Relaxed structures from a DFT study of an adlayer of CN on Al-terminated NiAl(100)

They can include metastable forms and reference structures, such as a clean host or a free molecule. Learned potentials proposed many of the starting structures, and made any amorphous part.

A slab (Al48CNNi36), relaxed in rev-vdW-DF2 with the first 48 atoms held:
86
Lattice="10.3862 0 0 -3.9947 9.5872 0 0 0 25" pbc="T T F"
Al 1.997 0.4 6
Al 5.992 1.198 6
Al -0.399 1.997 6
Al 3.595 2.796 6
Al 7.59 3.595 6
Al 1.198 4.394 6
Al 5.193 5.193 6
Al -1.198 5.992 6
Al 2.796 6.791 6
Al 6.791 7.59 6
Al 0.399 8.389 6
Al 4.394 9.188 6
Ni 0 0 7.44
Ni 3.995 0.799 7.44
Ni 7.989 1.598 7.44
Ni 1.598 2.397 7.44
Ni 5.593 3.196 7.44
Ni -0.799 3.995 7.44
Ni 3.196 4.794 7.44
Ni 7.19 5.593 7.44
Ni 0.799 6.392 7.44
Ni 4.794 7.19 7.44
Ni -1.598 7.989 7.44
Ni 2.397 8.788 7.44
Al 1.997 0.4 8.881
Al 5.992 1.198 8.881
Al -0.399 1.997 8.881
Al 3.595 2.796 8.881
Al 7.59 3.595 8.881
Al 1.198 4.394 8.881
Al 5.193 5.193 8.881
Al -1.198 5.992 8.881
Al 2.796 6.791 8.881
Al 6.791 7.59 8.881
Al 0.399 8.389 8.881
Al 4.394 9.188 8.881
Ni 0 0 10.321
Ni 3.995 0.799 10.321
Ni 7.989 1.598 10.321
Ni 1.598 2.397 10.321
Ni 5.593 3.196 10.321
Ni -0.799 3.995 10.321
Ni 3.196 4.794 10.321
Ni 7.19 5.593 10.321
Ni 0.799 6.392 10.321
Ni 4.794 7.19 10.321
Ni -1.598 7.989 10.321
Ni 2.397 8.788 10.321
Al 2 0.406 11.793
Al 5.984 1.202 11.753
Al -0.39 1.984 11.792
Al 3.567 2.788 11.76
Al 7.583 3.602 11.753
Al 1.19 4.369 11.768
Al 5.19 5.222 11.76
Al -1.191 5.982 11.762
Al 2.816 6.809 11.768
Al 6.786 7.585 11.793
Al 0.412 8.386 11.762
Al 4.41 9.184 11.792
Ni 7.96 1.617 13.171
Ni 5.535 3.234 13.17
Ni 3.188 4.799 13.199
Ni 0.846 6.36 13.204
Ni -1.582 7.979 13.167
Ni 4.042 0.803 13.251
Ni 1.567 2.359 13.328
Ni -0.842 4.005 13.278
Ni 7.205 5.547 13.251
Ni 4.816 7.233 13.328
Ni 2.37 8.824 13.278
Ni -3.911 9.532 13.305
Al 5.988 1.274 14.623
Al 3.591 2.83 14.611
Al 7.518 3.57 14.623
Al 1.214 4.393 14.614
Al 5.16 5.184 14.611
Al -1.153 6.012 14.605
Al 2.803 6.777 14.614
Al 0.399 8.34 14.605
Al 2.189 0.402 14.73
Al -0.466 2.096 14.659
Al 6.862 7.412 14.73
Al 4.278 9.212 14.659
C -3.493 9.253 15.486
N 9.759 0.418 15.56

A slab (Al48CNNi36), relaxed in rev-vdW-DF2 with the first 48 atoms held:
86
Lattice="10.3862 0 0 -3.9947 9.5872 0 0 0 25" pbc="T T F"
Al 1.997 0.4 6
Al 5.992 1.198 6
Al -0.399 1.997 6
Al 3.595 2.796 6
Al 7.59 3.595 6
Al 1.198 4.394 6
Al 5.193 5.193 6
Al -1.198 5.992 6
Al 2.796 6.791 6
Al 6.791 7.59 6
Al 0.399 8.389 6
Al 4.394 9.188 6
Ni 0 0 7.44
Ni 3.995 0.799 7.44
Ni 7.989 1.598 7.44
Ni 1.598 2.397 7.44
Ni 5.593 3.196 7.44
Ni -0.799 3.995 7.44
Ni 3.196 4.794 7.44
Ni 7.19 5.593 7.44
Ni 0.799 6.392 7.44
Ni 4.794 7.19 7.44
Ni -1.598 7.989 7.44
Ni 2.397 8.788 7.44
Al 1.997 0.4 8.881
Al 5.992 1.198 8.881
Al -0.399 1.997 8.881
Al 3.595 2.796 8.881
Al 7.59 3.595 8.881
Al 1.198 4.394 8.881
Al 5.193 5.193 8.881
Al -1.198 5.992 8.881
Al 2.796 6.791 8.881
Al 6.791 7.59 8.881
Al 0.399 8.389 8.881
Al 4.394 9.188 8.881
Ni 0 0 10.321
Ni 3.995 0.799 10.321
Ni 7.989 1.598 10.321
Ni 1.598 2.397 10.321
Ni 5.593 3.196 10.321
Ni -0.799 3.995 10.321
Ni 3.196 4.794 10.321
Ni 7.19 5.593 10.321
Ni 0.799 6.392 10.321
Ni 4.794 7.19 10.321
Ni -1.598 7.989 10.321
Ni 2.397 8.788 10.321
Al 1.214 4.391 11.746
Al -1.208 6.005 11.746
Al 2.814 6.783 11.746
Al 0.385 8.402 11.746
Al 1.971 0.402 11.778
Al 5.985 1.209 11.793
Al -0.414 1.986 11.793
Al 3.609 2.803 11.778
Al 7.586 3.577 11.793
Al 5.206 5.17 11.778
Al 6.791 7.605 11.778
Al 4.406 9.185 11.792
Ni 0.808 6.405 13.138
Ni 3.932 0.796 13.241
Ni -0.769 4.04 13.166
Ni 3.194 4.806 13.249
Ni 4.815 7.13 13.24
Ni -1.586 7.992 13.25
Ni 2.382 8.766 13.151
Ni 10.35 0.023 13.347
Ni 7.936 1.517 13.299
Ni 1.625 2.425 13.25
Ni 5.627 3.171 13.347
Ni 7.206 5.629 13.25
Al 1.992 0.388 14.638
Al -0.297 2.075 14.649
Al 3.575 2.822 14.635
Al 7.622 3.719 14.648
Al 1.183 4.46 14.61
Al 5.185 5.183 14.638
Al -1.132 6.003 14.61
Al 2.75 6.801 14.594
Al 6.822 7.582 14.636
Al 0.426 8.35 14.594
Al 5.814 1.119 14.722
Al 4.389 8.993 14.721
C 7.658 1.099 15.474
N 8.407 2.225 15.551

A slab (Al48CNNi36), relaxed in rev-vdW-DF2 with the first 48 atoms held:
86
Lattice="10.3862 0 0 -3.9947 9.5872 0 0 0 25" pbc="T T F"
Al 1.997 0.4 6
Al 5.992 1.198 6
Al -0.399 1.997 6
Al 3.595 2.796 6
Al 7.59 3.595 6
Al 1.198 4.394 6
Al 5.193 5.193 6
Al -1.198 5.992 6
Al 2.796 6.791 6
Al 6.791 7.59 6
Al 0.399 8.389 6
Al 4.394 9.188 6
Ni 0 0 7.44
Ni 3.995 0.799 7.44
Ni 7.989 1.598 7.44
Ni 1.598 2.397 7.44
Ni 5.593 3.196 7.44
Ni -0.799 3.995 7.44
Ni 3.196 4.794 7.44
Ni 7.19 5.593 7.44
Ni 0.799 6.392 7.44
Ni 4.794 7.19 7.44
Ni -1.598 7.989 7.44
Ni 2.397 8.788 7.44
Al 1.997 0.4 8.881
Al 5.992 1.198 8.881
Al -0.399 1.997 8.881
Al 3.595 2.796 8.881
Al 7.59 3.595 8.881
Al 1.198 4.394 8.881
Al 5.193 5.193 8.881
Al -1.198 5.992 8.881
Al 2.796 6.791 8.881
Al 6.791 7.59 8.881
Al 0.399 8.389 8.881
Al 4.394 9.188 8.881
Ni 0 0 10.321
Ni 3.995 0.799 10.321
Ni 7.989 1.598 10.321
Ni 1.598 2.397 10.321
Ni 5.593 3.196 10.321
Ni -0.799 3.995 10.321
Ni 3.196 4.794 10.321
Ni 7.19 5.593 10.321
Ni 0.799 6.392 10.321
Ni 4.794 7.19 10.321
Ni -1.598 7.989 10.321
Ni 2.397 8.788 10.321
Al 2 0.396 11.775
Al 6.028 1.207 11.77
Al -0.408 1.984 11.766
Al 3.598 2.791 11.772
Al 7.586 3.595 11.776
Al 1.203 4.401 11.762
Al 5.165 5.186 11.765
Al -1.204 5.992 11.773
Al 2.786 6.777 11.775
Al 6.785 7.625 11.769
Al 0.404 8.359 11.766
Al 4.407 9.207 11.78
Ni 4.067 0.756 13.175
Ni 1.551 2.42 13.226
Ni -0.758 3.959 13.226
Ni 7.122 5.642 13.176
Ni 4.77 7.201 13.22
Ni 2.417 8.773 13.22
Ni 0.022 0.047 13.347
Ni 5.584 3.197 13.274
Ni 3.174 4.761 13.311
Ni 0.777 6.357 13.313
Ni -1.595 7.982 13.275
Ni 8.025 1.635 13.35
Al 2.079 0.421 14.587
Al 6.007 1.188 14.615
Al 3.591 2.722 14.592
Al 7.581 3.679 14.586
Al 5.176 5.206 14.614
Al -1.267 5.958 14.591
Al 2.801 6.798 14.626
Al 6.774 7.599 14.614
Al 0.418 8.379 14.613
Al 4.381 9.166 14.622
Al -0.403 1.988 14.713
Al 1.216 4.417 14.665
C 0.547 3.415 16.297
N -0.079 2.477 16.681

A slab (Al48CNNi36), relaxed in rev-vdW-DF2 with the first 48 atoms held:
86
Lattice="10.3862 0 0 -3.9947 9.5872 0 0 0 25" pbc="T T F"
Al 1.997 0.4 6
Al 5.992 1.198 6
Al -0.399 1.997 6
Al 3.595 2.796 6
Al 7.59 3.595 6
Al 1.198 4.394 6
Al 5.193 5.193 6
Al -1.198 5.992 6
Al 2.796 6.791 6
Al 6.791 7.59 6
Al 0.399 8.389 6
Al 4.394 9.188 6
Ni 0 0 7.44
Ni 3.995 0.799 7.44
Ni 7.989 1.598 7.44
Ni 1.598 2.397 7.44
Ni 5.593 3.196 7.44
Ni -0.799 3.995 7.44
Ni 3.196 4.794 7.44
Ni 7.19 5.593 7.44
Ni 0.799 6.392 7.44
Ni 4.794 7.19 7.44
Ni -1.598 7.989 7.44
Ni 2.397 8.788 7.44
Al 1.997 0.4 8.881
Al 5.992 1.198 8.881
Al -0.399 1.997 8.881
Al 3.595 2.796 8.881
Al 7.59 3.595 8.881
Al 1.198 4.394 8.881
Al 5.193 5.193 8.881
Al -1.198 5.992 8.881
Al 2.796 6.791 8.881
Al 6.791 7.59 8.881
Al 0.399 8.389 8.881
Al 4.394 9.188 8.881
Ni 0 0 10.321
Ni 3.995 0.799 10.321
Ni 7.989 1.598 10.321
Ni 1.598 2.397 10.321
Ni 5.593 3.196 10.321
Ni -0.799 3.995 10.321
Ni 3.196 4.794 10.321
Ni 7.19 5.593 10.321
Ni 0.799 6.392 10.321
Ni 4.794 7.19 10.321
Ni -1.598 7.989 10.321
Ni 2.397 8.788 10.321
Al 2.001 0.397 11.781
Al 6.007 1.206 11.777
Al -0.399 1.997 11.778
Al 3.58 2.789 11.777
Al 7.587 3.597 11.781
Al 1.193 4.386 11.771
Al 5.197 5.19 11.764
Al -1.199 5.975 11.777
Al 2.796 6.791 11.755
Al 6.792 7.607 11.777
Al 0.395 8.392 11.764
Al 4.399 9.195 11.771
Ni 3.2 4.806 13.226
Ni 0.808 6.4 13.227
Ni 4.784 7.183 13.226
Ni 2.393 8.776 13.227
Ni -0.007 0.046 13.311
Ni 4.033 0.796 13.264
Ni 8.034 1.609 13.31
Ni 1.553 2.386 13.311
Ni 5.554 3.199 13.264
Ni -0.792 3.949 13.31
Ni 7.173 5.627 13.264
Ni -1.58 7.955 13.264
Al 2.039 0.371 14.592
Al 6.023 1.199 14.614
Al 3.564 2.796 14.615
Al 7.548 3.623 14.592
Al 1.222 4.429 14.594
Al 5.177 5.205 14.617
Al -1.186 5.963 14.615
Al 2.796 6.791 14.615
Al 6.779 7.619 14.614
Al 0.416 8.378 14.617
Al 4.371 9.153 14.594
Al -0.399 1.998 14.75
C -0.408 1.991 16.71
N -0.418 1.983 17.878

A slab (Al48C3N3Ni36), relaxed in rev-vdW-DF2 with the first 48 atoms held:
90
Lattice="10.3862 0 0 -3.9947 9.5872 0 0 0 25" pbc="T T F"
Al 1.997 0.4 6
Al 5.992 1.198 6
Al -0.399 1.997 6
Al 3.595 2.796 6
Al 7.59 3.595 6
Al 1.198 4.394 6
Al 5.193 5.193 6
Al -1.198 5.992 6
Al 2.796 6.791 6
Al 6.791 7.59 6
Al 0.399 8.389 6
Al 4.394 9.188 6
Ni 0 0 7.44
Ni 3.995 0.799 7.44
Ni 7.989 1.598 7.44
Ni 1.598 2.397 7.44
Ni 5.593 3.196 7.44
Ni -0.799 3.995 7.44
Ni 3.196 4.794 7.44
Ni 7.19 5.593 7.44
Ni 0.799 6.392 7.44
Ni 4.794 7.19 7.44
Ni -1.598 7.989 7.44
Ni 2.397 8.788 7.44
Al 1.997 0.4 8.881
Al 5.992 1.198 8.881
Al -0.399 1.997 8.881
Al 3.595 2.796 8.881
Al 7.59 3.595 8.881
Al 1.198 4.394 8.881
Al 5.193 5.193 8.881
Al -1.198 5.992 8.881
Al 2.796 6.791 8.881
Al 6.791 7.59 8.881
Al 0.399 8.389 8.881
Al 4.394 9.188 8.881
Ni 0 0 10.321
Ni 3.995 0.799 10.321
Ni 7.989 1.598 10.321
Ni 1.598 2.397 10.321
Ni 5.593 3.196 10.321
Ni -0.799 3.995 10.321
Ni 3.196 4.794 10.321
Ni 7.19 5.593 10.321
Ni 0.799 6.392 10.321
Ni 4.794 7.19 10.321
Ni -1.598 7.989 10.321
Ni 2.397 8.788 10.321
Al 2.776 6.776 11.744
Al 4.404 9.22 11.745
Al 1.973 0.364 11.765
Al 6.003 1.212 11.774
Al -0.414 1.992 11.765
Al 3.619 2.828 11.762
Al 7.583 3.573 11.772
Al 1.195 4.404 11.762
Al 5.181 5.178 11.766
Al -1.184 6.005 11.77
Al 6.804 7.608 11.768
Al 0.395 8.375 11.771
Ni 3.947 0.828 13.086
Ni 1.626 2.378 13.107
Ni 7.17 5.603 13.096
Ni 4.76 7.227 13.135
Ni 2.422 8.784 13.146
Ni -0.821 4.009 13.157
Ni 10.34 0.024 13.317
Ni 5.642 3.174 13.336
Ni 3.157 4.814 13.293
Ni -1.541 7.95 13.337
Ni 8.018 1.585 13.408
Ni 0.816 6.362 13.387
Al 5.996 1.168 14.644
Al -0.309 2.069 14.614
Al 1.174 4.291 14.619
Al 5.147 5.205 14.608
Al 2.819 6.785 14.612
Al 6.78 7.624 14.602
Al 0.448 8.392 14.643
Al 1.938 0.397 14.654
Al 3.571 2.851 14.65
Al 7.643 3.582 14.697
Al -1.163 5.945 14.693
Al 4.402 9.165 14.653
C 3.64 1.035 15.505
C 6.827 5.834 15.486
N 4.736 0.305 15.813
N 7.92 5.108 15.829
C 3.421 7.801 16.267
N 4.041 8.745 16.642

A slab (Al48C3N3Ni36), relaxed in rev-vdW-DF2 with the first 48 atoms held:
90
Lattice="10.3862 0 0 -3.9947 9.5872 0 0 0 25" pbc="T T F"
Al 1.997 0.4 6
Al 5.992 1.198 6
Al -0.399 1.997 6
Al 3.595 2.796 6
Al 7.59 3.595 6
Al 1.198 4.394 6
Al 5.193 5.193 6
Al -1.198 5.992 6
Al 2.796 6.791 6
Al 6.791 7.59 6
Al 0.399 8.389 6
Al 4.394 9.188 6
Ni 0 0 7.44
Ni 3.995 0.799 7.44
Ni 7.989 1.598 7.44
Ni 1.598 2.397 7.44
Ni 5.593 3.196 7.44
Ni -0.799 3.995 7.44
Ni 3.196 4.794 7.44
Ni 7.19 5.593 7.44
Ni 0.799 6.392 7.44
Ni 4.794 7.19 7.44
Ni -1.598 7.989 7.44
Ni 2.397 8.788 7.44
Al 1.997 0.4 8.881
Al 5.992 1.198 8.881
Al -0.399 1.997 8.881
Al 3.595 2.796 8.881
Al 7.59 3.595 8.881
Al 1.198 4.394 8.881
Al 5.193 5.193 8.881
Al -1.198 5.992 8.881
Al 2.796 6.791 8.881
Al 6.791 7.59 8.881
Al 0.399 8.389 8.881
Al 4.394 9.188 8.881
Ni 0 0 10.321
Ni 3.995 0.799 10.321
Ni 7.989 1.598 10.321
Ni 1.598 2.397 10.321
Ni 5.593 3.196 10.321
Ni -0.799 3.995 10.321
Ni 3.196 4.794 10.321
Ni 7.19 5.593 10.321
Ni 0.799 6.392 10.321
Ni 4.794 7.19 10.321
Ni -1.598 7.989 10.321
Ni 2.397 8.788 10.321
Al 5.999 1.18 11.747
Al 3.613 2.8 11.749
Al 1.154 4.394 11.746
Al 2.009 0.415 11.767
Al -0.375 1.996 11.758
Al 7.614 3.605 11.756
Al 5.199 5.184 11.758
Al -1.223 5.994 11.777
Al 2.787 6.829 11.75
Al 6.796 7.552 11.752
Al 0.379 8.405 11.774
Al 4.389 9.178 11.75
Ni 5.655 3.163 13.145
Ni 3.112 4.843 13.081
Ni 0.783 6.408 13.138
Ni 8.014 1.596 13.227
Ni 1.686 2.485 13.229
Ni 4.793 7.153 13.224
Ni 6.392 9.491 13.172
Ni 4.033 0.816 13.311
Ni -0.831 3.973 13.306
Ni -1.669 8.016 13.281
Ni 2.382 8.824 13.324
Ni 7.201 5.56 13.399
Al -0.318 1.932 14.527
Al 1.975 0.462 14.565
Al 6.003 1.194 14.629
Al 3.655 2.803 14.61
Al 5.184 5.147 14.582
Al -1.136 6.032 14.605
Al 2.751 6.852 14.623
Al 0.353 8.355 14.609
Al 4.404 9.202 14.592
Al 7.622 3.576 14.67
Al 1.109 4.41 14.665
Al 6.788 7.558 14.68
C 2.822 5.043 15.491
N 3.928 4.312 15.766
C 6.604 2.227 16.273
C 5.358 8.523 16.261
N 7.229 3.169 16.646
N 6.287 7.888 16.651

A slab (Al48C3N3Ni36), relaxed in rev-vdW-DF2 with the first 48 atoms held:
90
Lattice="10.3862 0 0 -3.9947 9.5872 0 0 0 25" pbc="T T F"
Al 1.997 0.4 6
Al 5.992 1.198 6
Al -0.399 1.997 6
Al 3.595 2.796 6
Al 7.59 3.595 6
Al 1.198 4.394 6
Al 5.193 5.193 6
Al -1.198 5.992 6
Al 2.796 6.791 6
Al 6.791 7.59 6
Al 0.399 8.389 6
Al 4.394 9.188 6
Ni 0 0 7.44
Ni 3.995 0.799 7.44
Ni 7.989 1.598 7.44
Ni 1.598 2.397 7.44
Ni 5.593 3.196 7.44
Ni -0.799 3.995 7.44
Ni 3.196 4.794 7.44
Ni 7.19 5.593 7.44
Ni 0.799 6.392 7.44
Ni 4.794 7.19 7.44
Ni -1.598 7.989 7.44
Ni 2.397 8.788 7.44
Al 1.997 0.4 8.881
Al 5.992 1.198 8.881
Al -0.399 1.997 8.881
Al 3.595 2.796 8.881
Al 7.59 3.595 8.881
Al 1.198 4.394 8.881
Al 5.193 5.193 8.881
Al -1.198 5.992 8.881
Al 2.796 6.791 8.881
Al 6.791 7.59 8.881
Al 0.399 8.389 8.881
Al 4.394 9.188 8.881
Ni 0 0 10.321
Ni 3.995 0.799 10.321
Ni 7.989 1.598 10.321
Ni 1.598 2.397 10.321
Ni 5.593 3.196 10.321
Ni -0.799 3.995 10.321
Ni 3.196 4.794 10.321
Ni 7.19 5.593 10.321
Ni 0.799 6.392 10.321
Ni 4.794 7.19 10.321
Ni -1.598 7.989 10.321
Ni 2.397 8.788 10.321
Al 2.012 0.43 11.767
Al 5.997 1.164 11.756
Al -0.375 2.005 11.774
Al 3.579 2.798 11.759
Al 7.623 3.604 11.756
Al 1.186 4.384 11.766
Al 5.186 5.208 11.759
Al -1.226 5.975 11.761
Al 2.801 6.806 11.766
Al 6.769 7.565 11.767
Al 0.405 8.421 11.761
Al 4.397 9.162 11.774
Ni 8.017 1.579 13.138
Ni 5.637 3.166 13.065
Ni 3.182 4.803 13.143
Ni 0.743 6.429 13.09
Ni -1.614 8.001 13.121
Ni -3.941 9.551 13.123
Ni 4.009 0.879 13.273
Ni -0.749 4.015 13.332
Ni 7.123 5.548 13.274
Ni 2.399 8.734 13.331
Ni 1.567 2.401 13.391
Ni 4.778 7.217 13.391
Al 6.03 1.165 14.621
Al 3.587 2.851 14.642
Al 7.634 3.572 14.622
Al 5.139 5.181 14.642
Al -1.276 6.032 14.638
Al 0.334 8.447 14.637
Al 2.084 0.373 14.673
Al -0.468 2.016 14.678
Al 1.239 4.405 14.667
Al 2.801 6.749 14.666
Al 6.848 7.52 14.673
Al 4.352 9.243 14.679
C 5.935 2.966 15.508
C 0.434 6.637 15.509
C -3.606 9.328 15.536
N 9.683 0.47 15.809
N 4.847 3.693 15.835
N 1.521 5.911 15.834

A slab (Al48C3N3Ni36), relaxed in rev-vdW-DF2 with the first 48 atoms held:
90
Lattice="10.3862 0 0 -3.9947 9.5872 0 0 0 25" pbc="T T F"
Al 1.997 0.4 6
Al 5.992 1.198 6
Al -0.399 1.997 6
Al 3.595 2.796 6
Al 7.59 3.595 6
Al 1.198 4.394 6
Al 5.193 5.193 6
Al -1.198 5.992 6
Al 2.796 6.791 6
Al 6.791 7.59 6
Al 0.399 8.389 6
Al 4.394 9.188 6
Ni 0 0 7.44
Ni 3.995 0.799 7.44
Ni 7.989 1.598 7.44
Ni 1.598 2.397 7.44
Ni 5.593 3.196 7.44
Ni -0.799 3.995 7.44
Ni 3.196 4.794 7.44
Ni 7.19 5.593 7.44
Ni 0.799 6.392 7.44
Ni 4.794 7.19 7.44
Ni -1.598 7.989 7.44
Ni 2.397 8.788 7.44
Al 1.997 0.4 8.881
Al 5.992 1.198 8.881
Al -0.399 1.997 8.881
Al 3.595 2.796 8.881
Al 7.59 3.595 8.881
Al 1.198 4.394 8.881
Al 5.193 5.193 8.881
Al -1.198 5.992 8.881
Al 2.796 6.791 8.881
Al 6.791 7.59 8.881
Al 0.399 8.389 8.881
Al 4.394 9.188 8.881
Ni 0 0 10.321
Ni 3.995 0.799 10.321
Ni 7.989 1.598 10.321
Ni 1.598 2.397 10.321
Ni 5.593 3.196 10.321
Ni -0.799 3.995 10.321
Ni 3.196 4.794 10.321
Ni 7.19 5.593 10.321
Ni 0.799 6.392 10.321
Ni 4.794 7.19 10.321
Ni -1.598 7.989 10.321
Ni 2.397 8.788 10.321
Al 1.964 0.394 11.764
Al 6.002 1.199 11.766
Al -0.425 1.983 11.761
Al 3.593 2.826 11.762
Al 7.593 3.563 11.757
Al 1.201 4.425 11.757
Al 5.176 5.178 11.757
Al -1.171 6.005 11.757
Al 2.792 6.772 11.757
Al 6.802 7.609 11.756
Al 0.409 8.377 11.766
Al 4.411 9.2 11.753
Ni 3.945 0.825 13.073
Ni 7.203 5.576 13.073
Ni 1.536 2.45 13.154
Ni -0.777 3.991 13.21
Ni 4.787 7.206 13.206
Ni 2.45 8.763 13.152
Ni 5.611 3.155 13.274
Ni 3.175 4.816 13.342
Ni -1.543 8.002 13.269
Ni 6.355 9.58 13.347
Ni 7.99 1.567 13.383
Ni 0.815 6.388 13.388
Al 1.945 0.408 14.61
Al 5.998 1.169 14.634
Al -0.4 2.002 14.642
Al 3.579 2.836 14.601
Al 7.588 3.66 14.594
Al 5.265 5.203 14.565
Al -1.269 5.979 14.588
Al 2.826 6.786 14.638
Al 6.823 7.512 14.557
Al 0.444 8.39 14.636
Al 1.196 4.394 14.678
Al 4.408 9.165 14.673
C 3.657 1.023 15.443
N 4.751 0.295 15.803
C 0.284 2.972 16.293
C 3.406 7.828 16.283
N 0.926 3.901 16.671
N 4.01 8.781 16.662

A slab (Al48C4N4Ni36), relaxed in rev-vdW-DF2 with the first 48 atoms held:
92
Lattice="10.3862 0 0 -3.9947 9.5872 0 0 0 25" pbc="T T F"
Al 1.997 0.4 6
Al 5.992 1.198 6
Al -0.399 1.997 6
Al 3.595 2.796 6
Al 7.59 3.595 6
Al 1.198 4.394 6
Al 5.193 5.193 6
Al -1.198 5.992 6
Al 2.796 6.791 6
Al 6.791 7.59 6
Al 0.399 8.389 6
Al 4.394 9.188 6
Ni 0 0 7.44
Ni 3.995 0.799 7.44
Ni 7.989 1.598 7.44
Ni 1.598 2.397 7.44
Ni 5.593 3.196 7.44
Ni -0.799 3.995 7.44
Ni 3.196 4.794 7.44
Ni 7.19 5.593 7.44
Ni 0.799 6.392 7.44
Ni 4.794 7.19 7.44
Ni -1.598 7.989 7.44
Ni 2.397 8.788 7.44
Al 1.997 0.4 8.881
Al 5.992 1.198 8.881
Al -0.399 1.997 8.881
Al 3.595 2.796 8.881
Al 7.59 3.595 8.881
Al 1.198 4.394 8.881
Al 5.193 5.193 8.881
Al -1.198 5.992 8.881
Al 2.796 6.791 8.881
Al 6.791 7.59 8.881
Al 0.399 8.389 8.881
Al 4.394 9.188 8.881
Ni 0 0 10.321
Ni 3.995 0.799 10.321
Ni 7.989 1.598 10.321
Ni 1.598 2.397 10.321
Ni 5.593 3.196 10.321
Ni -0.799 3.995 10.321
Ni 3.196 4.794 10.321
Ni 7.19 5.593 10.321
Ni 0.799 6.392 10.321
Ni 4.794 7.19 10.321
Ni -1.598 7.989 10.321
Ni 2.397 8.788 10.321
Al -0.417 1.981 11.743
Al 1.207 4.418 11.74
Al 2.779 6.774 11.743
Al 4.403 9.212 11.739
Al 1.975 0.383 11.759
Al 6.005 1.206 11.761
Al 3.606 2.821 11.757
Al 7.592 3.578 11.761
Al 5.171 5.176 11.758
Al -1.185 6 11.761
Al 6.802 7.614 11.757
Al 0.402 8.371 11.761
Ni 3.963 0.813 13.056
Ni 1.566 2.43 13.138
Ni -0.765 3.982 13.14
Ni 7.159 5.607 13.055
Ni 4.761 7.224 13.138
Ni 2.431 8.775 13.139
Ni 10.348 0.013 13.325
Ni 5.65 3.166 13.302
Ni 3.158 4.807 13.325
Ni -1.541 7.959 13.302
Ni 8.001 1.578 13.397
Ni 0.81 6.372 13.397
Al 1.97 0.403 14.599
Al 5.987 1.164 14.641
Al -0.368 2.006 14.611
Al 3.595 2.813 14.59
Al 7.636 3.608 14.644
Al 1.204 4.364 14.649
Al 5.166 5.197 14.599
Al -1.203 5.957 14.641
Al 2.828 6.8 14.613
Al 6.79 7.606 14.59
Al 0.446 8.401 14.644
Al 4.399 9.157 14.648
C 3.678 1.006 15.451
C 6.874 5.799 15.452
N 4.765 0.286 15.838
N 7.961 5.079 15.838
C 0.224 3.023 16.272
C 3.421 7.818 16.271
N 0.844 3.967 16.646
N 4.04 8.763 16.645

A slab (Al48C4N4Ni36), relaxed in rev-vdW-DF2 with the first 48 atoms held:
92
Lattice="10.3862 0 0 -3.9947 9.5872 0 0 0 25" pbc="T T F"
Al 1.997 0.4 6
Al 5.992 1.198 6
Al -0.399 1.997 6
Al 3.595 2.796 6
Al 7.59 3.595 6
Al 1.198 4.394 6
Al 5.193 5.193 6
Al -1.198 5.992 6
Al 2.796 6.791 6
Al 6.791 7.59 6
Al 0.399 8.389 6
Al 4.394 9.188 6
Ni 0 0 7.44
Ni 3.995 0.799 7.44
Ni 7.989 1.598 7.44
Ni 1.598 2.397 7.44
Ni 5.593 3.196 7.44
Ni -0.799 3.995 7.44
Ni 3.196 4.794 7.44
Ni 7.19 5.593 7.44
Ni 0.799 6.392 7.44
Ni 4.794 7.19 7.44
Ni -1.598 7.989 7.44
Ni 2.397 8.788 7.44
Al 1.997 0.4 8.881
Al 5.992 1.198 8.881
Al -0.399 1.997 8.881
Al 3.595 2.796 8.881
Al 7.59 3.595 8.881
Al 1.198 4.394 8.881
Al 5.193 5.193 8.881
Al -1.198 5.992 8.881
Al 2.796 6.791 8.881
Al 6.791 7.59 8.881
Al 0.399 8.389 8.881
Al 4.394 9.188 8.881
Ni 0 0 10.321
Ni 3.995 0.799 10.321
Ni 7.989 1.598 10.321
Ni 1.598 2.397 10.321
Ni 5.593 3.196 10.321
Ni -0.799 3.995 10.321
Ni 3.196 4.794 10.321
Ni 7.19 5.593 10.321
Ni 0.799 6.392 10.321
Ni 4.794 7.19 10.321
Ni -1.598 7.989 10.321
Ni 2.397 8.788 10.321
Al 3.618 2.769 11.723
Al 1.18 4.417 11.743
Al 5.233 5.198 11.738
Al 2.774 6.796 11.744
Al 4.37 9.174 11.744
Al 2.001 0.405 11.755
Al 5.995 1.188 11.757
Al -0.382 2.013 11.75
Al 7.615 3.61 11.77
Al -1.235 5.979 11.767
Al 6.794 7.559 11.751
Al 0.385 8.415 11.76
Ni 3.28 4.743 13.098
Ni 6.361 9.514 13.137
Ni 7.996 1.606 13.204
Ni 1.669 2.467 13.197
Ni 5.63 3.199 13.182
Ni 0.675 6.464 13.176
Ni 4.786 7.172 13.216
Ni 4.01 0.812 13.337
Ni -0.793 4.018 13.349
Ni -1.624 7.971 13.256
Ni 2.357 8.791 13.336
Ni 7.187 5.579 13.431
Al 1.937 0.431 14.523
Al -0.324 1.958 14.505
Al 1.264 4.469 14.505
Al 2.745 6.718 14.481
Al 6 1.2 14.621
Al 3.592 2.798 14.593
Al 5.156 5.213 14.619
Al 4.373 9.198 14.58
Al 7.629 3.569 14.668
Al -1.2 5.976 14.708
Al 6.789 7.613 14.652
Al 0.376 8.422 14.657
C 4.16 3.847 16.23
C 5.348 8.553 16.243
C 6.729 2.139 16.268
C -0.251 7.406 16.302
N 7.399 3.049 16.64
N 4.744 4.821 16.589
N 6.31 7.963 16.619
N -0.854 6.448 16.668
